DFT results

compound; symmetry; case; theory; result
ThIr₂Ge₂; Cmme, #67; Ge-site Sn (SnGe) (5-fold site), 1/12 substitution; r2SCAN; "a-axis lattice constant 6.058 Å; length of lattice vector b 6.056 Å; c-axis lattice parameter 10.16 Å; mean distance between the dopant and its 5 nearest neighbours 2.624 Å; relative change in volume per atom 1.545 %"
Cr23C6-type Co₂₀Al₃B₆; -; B-site Br (BrB), 1/6 substitution; r2SCAN; "a-axis lattice constant 10.58 Å; mean distance between the dopant and its 8 nearest neighbours 2.248 Å; relative change in volume per atom 5.335 %"